HSE06 (relaxed in HSE06) predicts that Cl on O's site in amorphous In-Ga-Zn oxide (In:Ga:Zn = 1:3:6) (at an O site originally bonded to Ga at 1.82 Å, Ga at 1.83 Å, Zn at 1.98 Å) (remark: a learned potential made the glass; not checked against measurements; one site in one model; includes a lasting rearrangement of the glass) has a Fermi level, counted upwards from the conduction band minimum, at which the ion takes two electrons and parts into a neutral O vacancy and a distant ion (charge +1) of -0.09 eV.

DD-PBE0 predicts that a substitutional fluorine impurity (F_O) in an amorphous oxide of Ga and Zn in the atomic ratio 2:1 (at the oxygen site bound to gallium at 1.80 and 1.84 Å and to zinc at 2.13 Å before defect formation) (remark: a learned potential made the glass; not checked against measurements; one site in one model) has a Fermi level, counted upwards from the conduction band minimum, at which the ion takes two electrons and parts into a neutral O vacancy and a distant ion (charge +1) of -0.65 eV.

HSE06 gives F on O's site in amorphous InGaZnO4 (cooled at 270 K/ps) (mean over sites) (remark: a learned potential made the glass; not checked against measurements; the sites that gave a value needn't be typical) a Fermi level, counted upwards from the conduction band minimum, at which the ion takes two electrons and parts into a neutral O vacancy and a distant ion (charge +1) of 0.52 eV.

HSE06 predicts that a substitutional chlorine impurity (Cl_O) in an amorphous oxide of In and Ga in the atomic ratio 1:2 (at the oxygen site bound to gallium at 1.84 and 1.88 Å and to indium at 2.17 Å before defect formation) (remark: a learned potential made the glass; not checked against measurements; one site in one model; may include the glass's own relaxation) has a Fermi level, counted upwards from the conduction band minimum, at which the ion takes two electrons and parts into a neutral O vacancy and a distant ion (charge +1) of 0.61 eV.